Simulation summary

Crystal, Symmetry, Case, Method, Remark, Result
Ag8Al, I4/mmm, +3% biaxial strain in the (110) plane, HSE06, -, electronic density of states near the Fermi level (within about 0.2 eV) 0.241 states/eV per atom; total energy per atom referenced to zero strain 6.589 meV per atom; mean in-plane stress (negative in compression) 1.317 GPa
In2AuAgZr8, C2/m, -, MACE-MPA-0 (machine-learned potential), -, polycrystalline shear modulus in the Voigt-Reuss-Hill approximation 32.76 GPa; modulus of elasticity (Hill average) 88.31 GPa; maximum zone-centre vibrational frequency of the computational cell 171.0 1/cm; ΔH_mix relative to Zr4AgIn (Cmmm) and Zr4AuIn (Cmmm) 1.011 meV per atom; isotropic Poisson ratio (VRH) 0.348; longitudinal acoustic velocity (polycrystalline average) 4.194 km s⁻¹
Cu3RuY4, P4/mmm, -, PBEsol, -, bulk modulus 86 GPa
Cu3Au-type Ir3Hf, -, at a pressure of 2 GPa, PBEsol, -, lowest zone-centre optic mode frequency (negative when imaginary) 136.3 1/cm
Sr2HgO2Cl2, C2/m, -, r2SCAN, doubtful: two programs disagree under PBEsol, lattice parameter a 11.92 Å
TaTiN2, Pmmn, -, PET-OMat-S (machine-learned potential), -, E_form -1.43 eV atom⁻¹
PtIrMoW, Pmmm, -, r²SCAN+rVV10, -, theoretical electronic band gap 0.00 eV
Nb2Ti2N3, I4/mmm, at the lattice parameters of Ti2Mo2N3, PBEsol, -, resistivity ρ at 300 K 22.5 μΩ-cm